cubic strontium titanium trioxide (Pm-3m, no. 221) was studied in DFT-r2SCAN, where its median optical excitation energy equals 6.215 eV. Within SOGGA, MgCdTe2 (Amm2) (+1% uniaxial strain along [010]) is found to have a median optical excitation energy of 4.407 eV, a strain energy per atom of 0.198 meV/atom and a stress along the uniaxial loading direction (positive for tension) of 0.234 GPa. 2H-WTe2 (P63/mmc) was studied in r2SCAN+rVV10, where its median optical excitation energy equals 3.619 eV. cubic Cs2AuRhCl6 (Fm-3m, no. 225) was studied in DFT-r2SCAN, where its median optical excitation energy equals 2.083 eV.